Calculated properties

compound; space group; theory; theoretical band gap [eV]
Ti₄IrCo; P4/mmm; HSE; 0.00